Calculated properties

gaseous PMe2(iPr), name: isopropyldimethylphosphine | ωB97X-D3(BJ) | shortest P-C distance (center to ligand): 1.840 Å | longest P-C distance (center to ligand): 1.855 Å | smallest C-P-C angle: 99 degrees | largest C-P-C angle: 100 degrees
gaseous PMe2Ph, name: dimethyl(phenyl)phosphine | ωB97X-D3(BJ) | shortest P-C distance (center to ligand): 1.833 Å | longest P-C distance (center to ligand): 1.842 Å | smallest C-P-C angle: 99 degrees | largest C-P-C angle: 102 degrees